LaHg2Tl in Fm-3m
functional: LDA
remark: doubtful
density of states within about 0.2 eV of the Fermi level: 0.352 states/eV per atom

Na2LiVH6 in Fm-3m
functional: PBEsol
density of states within about 0.2 eV of the Fermi level: 0.652 states/eV per atom
spin polarisation near the Fermi level: 100 %
shear modulus (Hill average): 26.94 GPa
Young's modulus (Hill average): 64.84 GPa
elastic constant C11: 70.81 GPa
elastic constant C12: 19.23 GPa

Pt7Cu in Fm-3m, +3% (001) biaxial strain
functional: rMS-RPBEl
density of states within about 0.2 eV of the Fermi level: 1.274 states/eV per atom

Hg2PbBi5 in Cm, +1.6% (010) biaxial strain
functional: WC
density of states within about 0.2 eV of the Fermi level: 0.473 states/eV per atom

Sc2CoAl in P4/mmm, fixed Sc2CoIn cell
functional: MGGAC
density of states within about 0.2 eV of the Fermi level: 0.425 states/eV per atom
mean Fermi velocity: 4.802 10⁵ m/s
spin polarisation near the Fermi level: 0.49 %
largest spin moment on one atom: 1.508 μB

Ti3Mo in I4/mmm
functional: PBEsol
remark: doubtful: the average over energy may be far from the value at the Fermi level itself, and can even change the other way
density of states within about 0.2 eV of the Fermi level: 1.431 states/eV per atom

NbCo3Si2 in P4/mmm
functional: WC
density of states within about 0.2 eV of the Fermi level: 0.644 states/eV per atom
spin polarisation near the Fermi level: 1.45 %
largest spin moment on one atom: 0.332 μB

Sc4PSe3 in I4/mmm
functional: r²SCAN
density of states within about 0.2 eV of the Fermi level: 0.418 states/eV per atom
shear modulus (Hill average): 53.90 GPa
Young's modulus (Hill average): 134.5 GPa
elastic constant C11: 215.9 GPa
elastic constant C12: 32.41 GPa
elastic constant C13: 34.45 GPa

V2MoGe2Si4 in C2, pressurized to 6 GPa
functional: r²SCAN
density of states within about 0.2 eV of the Fermi level: 0.450 states/eV per atom

C15 LaNi2
functional: AM05
density of states within about 0.2 eV of the Fermi level: 0.596 states/eV per atom

TaTi2S2Se4 in Cm, -1.5% biaxial strain in the (001) plane, other dimensions held
functional: r2SCAN+rVV10+SOC
density of states within about 0.2 eV of the Fermi level: 0.396 states/eV per atom

Ta3Co5 in Cmmm, pressurized to 8 GPa
functional: r²SCAN
density of states within about 0.2 eV of the Fermi level: 0.831 states/eV per atom